Calculated properties

We ran r2SCAN on Mn at an interstitial site (Mn_{i}) in hafnon (HfSiO4) (remark: a lower state may be missing) and found that its local magnetic moment on the Mn atom in charge state 0, within its PAW sphere is 3.17 μB, its local magnetic moment on the Mn atom in charge state -1, within its PAW sphere is 2.10 μB and its local magnetic moment on the Mn atom in charge state -2, within its PAW sphere is 1.24 μB.